crystal, system, method, remark, result
Si(110) surface with each topmost Si atom capped by one hydrogen atom, "reaction Si-H* + Hf(NEtMe)4 → Si-Hf(NEtMe)3* + HNEtMe (Hf(NEtMe)4 = tetrakis(ethylmethylamido)hafnium), 1.25 nm² cell, gas at 10 Pa", transition-state theory on optB88-vdW//r2SCAN+rVV10, r2SCAN+rVV10 missed its lab check on sticking probabilities; a higher saddle may lie on the way; crowded by its periodic images, "log10 of the net rate per site in s⁻¹ at 150 °C, ignoring competing reactions -0.6; log10 of the net rate per site in s⁻¹ at 250 °C, ignoring competing reactions -1.0; log10 of the net rate per site in s⁻¹ at 350 °C, ignoring competing reactions -1.3; log10 of the net rate per site in s⁻¹ at 450 °C, ignoring competing reactions -1.5"
"TiN (100), bare", "reaction [C2H5S]* + Mo(CO)6 → [C2H5S]Mo(CO)5* + CO at a full inhibitor layer of ethanethiol (bound by EtSH → C2H5S* + ½ H2; 5.0 per nm²), less one molecule per cell,, 1.78 nm² cell", rev-vdW-DF2//r2SCAN+rVV10, not checked against measurements; other bonds change too, adsorbed-product state energy with respect to the isolated reactants 0.22 eV; energy of the separated products relative to the separated reactants -0.20 eV
bare Pt(111), "tetrakis(dimethylamido)hafnium adsorbed on a full inhibitor layer of acetic acid (bound by AcOH → C2H3O2* + ½ H2; 7.2 per nm²), less one molecule per cell,, 1.67 nm² cell", transition-state theory on optB88-vdW//r2SCAN+rVV10, "not checked against measurements; the inhibitors move aside, over an unknown barrier; with estimated vibrations", Arrhenius activation energy for molecular desorption (250 °C) 1.55 eV; log10(k_des/s⁻¹) for molecular desorption at 150 °C 4.4; log10(k_des/s⁻¹) for molecular desorption at 250 °C 8.0; log10(k_des/s⁻¹) for molecular desorption at 350 °C 10.4
"bare Pnma-NiSi(010) (b < a, c)", "reaction [C4H9S]* + Ru(tmm)(CO)3 → [C4H9S]Ru(tmm)(CO)2* + CO (Ru(tmm)(CO)3 = tricarbonyl(trimethylenemethane)ruthenium) at a full inhibitor layer of butanethiol (bound by BuSH → C4H9S* + H*; 4.4 per nm²), 1.13 nm² cell, gas at 10 Pa", transition-state theory on r2SCAN+rVV10, "not checked against measurements; a higher saddle may lie on the way; from a constrained structure, not a true saddle; the slab has a lower form; with estimated vibrations", "Arrhenius activation energy of the reaction from the adsorbed state at 250 °C 2.69 eV; log10 of the forward prefactor in s⁻¹ at 250 °C, with the adsorbed state as the initial state 10.9; log10 of the surface reaction rate constant relative to the adsorbed state, k in s⁻¹, T = 250 °C -15.0; decadic logarithm of the reverse reaction rate constant, k in s⁻¹, at 250 °C 4.6; log10 of the reaction probability per impingement at T = 250 °C -28.0"
pristine W(110), "reaction Al(iBu)3 → Al(iBu)2* + iBu* (Al(iBu)3 = triisobutylaluminium) at a full inhibitor layer of aniline (bound by aniline → C6H6N* + ½ H2; 2.7 per nm²), 1.48 nm² cell, gas at 10 Pa", transition-state theory on r2SCAN+rVV10, "not checked against measurements; an unconfirmed saddle; the product can fall back, so it assumes a further step that takes 1 s; with estimated vibrations", "log10 of the net rate per site in s⁻¹ at 150 °C, ignoring competing reactions -29.0; log10 of the net rate per site in s⁻¹ at 250 °C, ignoring competing reactions -24.9; log10 of the net rate per site in s⁻¹ at 350 °C, ignoring competing reactions -23.5"
"clean c-TaN(100), distorted", "reaction HfCp(OMe)3 → C8H13HfO3* + H* (by C-H scission, with the H going to the surface's N; HfCp(OMe)3 = (cyclopentadienyl)trimethoxohafnium), 1.54 nm² cell", RPBE//r2SCAN+rVV10, r2SCAN+rVV10 missed its lab check on barriers; its electronic state is in doubt; the ideal slab's distortion is peculiar to this cell, energy barrier with respect to the adsorbed state 1.71 eV
amorphous Al2O3 with 7.2 OH per nm², "reaction O-[C8H11O2Si]* + MoO2Cl2 → O-MoO2Cl* + [C8H11O2Si]Cl at a full inhibitor layer of trimethoxy(phenyl)silane (bound by SiPh(OMe)3 + H* → SiC8H11O2* + CH4O; 1.8 per nm²), less one molecule per cell,, 1.11 nm² cell", optB88-vdW//r2SCAN+rVV10, not checked against measurements; one patch of a glass that a learned potential made; the slab has a lower form, adsorbed-product state energy with respect to the isolated reactants -0.59 eV
amorphous SiO2 with 4.1 OH per nm², "reaction O-H* + MoCl5 → O-MoCl4* + HCl at a full inhibitor layer of (dimethylamino)dimethyl(octyl)silane (bound by SiMe2(nOct)(NMe2) + H* → SiC10H23* + C2H7N; 2.8 per nm²), 1.45 nm² cell, gas at 10 Pa", transition-state theory on r2SCAN+rVV10, not checked against measurements; a higher saddle may lie on the way; an unconfirmed saddle; one patch of a glass that a learned potential made; the slab has a lower form; with estimated vibrations, "log10 of the forward prefactor in s⁻¹ at 400 °C, with the adsorbed state as the initial state 12.2; log10 of the surface reaction rate constant relative to the adsorbed state, k in s⁻¹, T = 400 °C -12.2"